Q: What does PET-OMat-S (machine-learned potential) give for HfMn2AsP (Pmmn) (2 + 2 superlattice)?
A: The arithmetic mean of the Voigt and Reuss shear moduli is 69.71 GPa, the Young's modulus (Voigt–Reuss–Hill average) is 184.3 GPa, the ν_VRH is 0.322, the longitudinal sound speed in the polycrystalline material is 5.356 km/s, the transverse sound velocity v_t of the polycrystalline aggregate is 2.743 km/s and the Debye temperature derived from elastic moduli is 378.4 K.

Task: estimate the PET-OMAD-S (machine-learned potential) result for CuIrAl4 (P4/mmm) (1 + 1 superlattice).
Answer: arithmetic mean of the Voigt and Reuss shear moduli 35.65 GPa, Young's modulus (Voigt–Reuss–Hill average) 96.27 GPa, ν_VRH 0.350, longitudinal sound speed in the polycrystalline material 5.000 km/s, transverse sound velocity v_t of the polycrystalline aggregate 2.402 km/s and Debye temperature derived from elastic moduli 317.2 K